## gas-phase reaction Hf(iBu)Cl3 → HfHCl3 + Me2C=CH2
PBE0-D3(BJ) results
remark: not checked against measurements
reaction enthalpy ΔH_r at T = 298 K: 129.7 kJ/mol
reaction entropy at 298 K and 1 bar: 169 J/(mol K)

## InSb-I, N_i
r²SCAN+rVV10 results
remark: the spin is unsure; a lower state may be missing
number of unpaired electrons (q = +1): 0.0
number of unpaired electrons (q = 0): 1
N site-projected magnetic moment inside the PAW augmentation sphere, defect charge 0: 0.11 Bohr magnetons

## bare Rh(111) slab, surface Rh atom (bonded to 9 Rh, and to N of the adsorbate; 0.1 Å above the adsorbate-free surface's top heavy atom; one of 3 alike) beside reacted NF3 (split into N (on Rh) and 3 × F (on Rh)), at a coverage of 1.01/nm²
r²SCAN on r²SCAN+rVV10 geometries results
remark: other products may be lower
ground-state Bader charge of Rh: 0.22 e
q_Bader(Rh) with the core hole (hole charge included): 0.07 e
range of initial-state Rh 3d5/2 core-level shifts among like atoms (max − min): 0.10 eV

## gaseous ZrCpMe, name: (cyclopentadienyl)(methyl)zirconium
CCSD(T)//ωB97X-D3(BJ) results
remark: not checked against measurements
vertical IP: 6.03 eV
IE_ad: 5.83 eV
vertical electron affinity (VEA): 0.42 eV

## CF2 on α-cristobalite SiO2(101) with 4.9 F/nm², coverage 0.61 per nm², reacted: CF3 (with F from the surface, on Si)
HSE06-D3//r²SCAN+rVV10 results
remark: not checked against measurements; other products may be lower
energy change on reactive adsorption of the gas-phase molecule (negative if exothermic): -0.88 eV

## InGaZnO4 quenched into the amorphous state at 3 K ps⁻¹, O atom (bonded to 2 Ga and 1 Zn; 2.63 Å from the defect) at interstitial H (charge -1; as H on metal; nearest metals Zn at 1.8 Å, In at 2.0 Å, Zn at 2.1 Å, Ga at 3.1 Å and Ga at 3.4 Å)
HSE06 on r²SCAN geometries results
remark: such values missed their lab check; a learned potential made the glass; usually not the lowest form at this charge; includes a lasting rearrangement of the glass
oxygen-17 quadrupolar coupling C_Q: 5.43 MHz

## Mo(110) (clean surface), MoO2Cl2 adsorbed on a full inhibitor layer of methanethiol (bound by MeSH → CH3S* + ½ H2; 7.8 per nm²), 1.54 nm² periodic slab model
transition-state theory on optB88-vdW//r²SCAN+rVV10 results
remark: not checked against measurements; the adsorbed precursor is ionized, so this holds only at about one per cell; with estimated vibrations
activation energy for molecular desorption from the Arrhenius equation at 400 °C: 1.00 eV
log10[k_des,mol (s⁻¹)] at 250 °C: 6.7
log10[k_des,mol (s⁻¹)] at 400 °C: 8.9
log10[k_des,mol (s⁻¹)] at 550 °C: 10.3

## amorphous InZnO_x (In/Zn = 1/1), In atom (bonded to 6 O; 3.81 Å from the defect) at interstitial H (charge -1; as H on metal; nearest metals In at 1.7 Å, In at 1.9 Å, In at 2.7 Å, In at 2.8 Å and In at 3.4 Å)
HSE06 on r²SCAN geometries results
remark: such values missed their lab check, which had only other elements; a learned potential made the glass; usually not the lowest form at this charge
¹¹⁵In nuclear quadrupole coupling constant (C_Q): 255 MHz

## CsCl-type NiAl Σ9 (221)[1-10] symmetric tilt grain boundary with interstitial H, solute coverage 4.06 atoms/nm²
PBEsol + Landauer transport results
remark: the same calculation in r2SCAN missed its lab check on pure metals' clean boundaries; a lower structure may exist; may not be converged
ΔRA relative to the clean boundary: 0.020 fΩ m²
ASR (area-specific resistance): 1.08 fΩ m²
1 − T̄ (T̄ = mean electron transmission probability): 53.6 %
G/A (Landauer): 0.4942 ×10¹⁵ S/m²

## clean Si(100)-p(2×2) with buckled dimers, band of the antisymmetric deformation of CH3 bonded to N (4 modes per cell) at the reacting site after the step SiMe3(NMe2) → SiMe3* + NMe2*, slab model with a cell area of 1.2 nm²
rev-vdW-DF2 results
remark: the product may have lower forms
intensity-weighted mean harmonic frequency: 1429 1/cm

## zinc-blende InP, B_i, charge state +1, free-carrier scattering neglected, defect concentration 1 × 10²⁰ cm⁻³
PBEsol (partly with r²SCAN force constants) + T-matrix and Boltzmann transport results
remark: the same calculation in r2SCAN missed its lab check on dopants that give free carriers; the defect's scattering is probably a little low
mean defect-induced phonon scattering rate at 0.5 THz: 0.070 ns⁻¹
mean defect-induced phonon scattering rate at 1 THz: 4.0 ns⁻¹
mean defect-induced phonon scattering rate at 1.5 THz: 64 ns⁻¹
mean defect-induced phonon scattering rate at 2 THz: 49 ns⁻¹
mean defect-induced phonon scattering rate at 3 THz: 69 ns⁻¹

## one Al atom on free-standing monolayer 1H-MoS2 with one S vacancy in the upper face, at 2% biaxial tension, where it lands from above, in a periodic sheet of 80 atoms
HSE06+rVV10 on r²SCAN+rVV10 geometries results
absolute HOMO level on the vacuum scale, atom side: -6.20 eV
E_LUMO vs. vacuum level on the side with the atom: -4.90 eV

## the product complex of the gas-phase ligand exchange GaF3 + SiH2Cl2 → GaClF2 + SiH2ClF, singlet
ωB97X-D3(BJ) results
gallium–fluorine distance for the bond that the reaction cleaves: 2.09 Å
Ga-F Mayer bond order (bond broken by the reaction): 0.28
silicon–chlorine distance for the bond that the reaction cleaves: 4.59 Å
Si-Cl Mayer bond order (bond broken by the reaction): 0.00
r_Ga–Cl (bond formed during the reaction): 2.10 Å
Mayer bond order (MBO) of the Ga–Cl bond created during the reaction: 1.18

## interstitial O in a stack of orthorhombic Hf0.5Zr0.5O2 between TiN(111) electrodes, distance to the outermost electrode plane 1.2 Å, interface 2, sheet density 6.3×10¹³ cm⁻²
HSE06 hybrid DFT results
remark: one site in one model; run without spin; not checked against measurements
E^f at E_F of the metal electrode, vs. O2 molecules: -5.50 eV

## the reaction Ru(cymene)(tmm)* + O* → Ru(cymene)* + CH2C(CH2)CH2O* on Ru(0001) precovered with 7.5 O per nm², 1.59 nm² cell, cymene: p-cymene, tmm: trimethylenemethane
harmonic transition-state theory on rev-vdW-DF2 results
remark: this method missed its lab check on clean surfaces' barriers; only an estimate, as no saddle converged; may be too fast, as any rise to the separated fragments isn't counted
log10 of the site-normalized forward rate constant in s⁻¹ at unit coverages, 200 °C: 5.4
log10 of the site-normalized forward rate constant in s⁻¹ at unit coverages, 300 °C: 6.7
log10 of the site-normalized forward rate constant in s⁻¹ at unit coverages, 400 °C: 7.6

## otherwise H-covered Si(001) with a (2×1) reconstruction, reaction CH3* + H* → CH4(g) (recombinative desorption) at the two atoms of one dimer (Si-CH3 and Ge-H), 2.36 nm² simulation cell
RPBE//r²SCAN+rVV10 results
remark: r2SCAN+rVV10 missed its lab check on barriers; a higher saddle may lie on the way; other bonds change too; the surface rearranged as it relaxed
barrier height: 2.39 eV
ΔE‡_rev (adsorbed products): 1.29 eV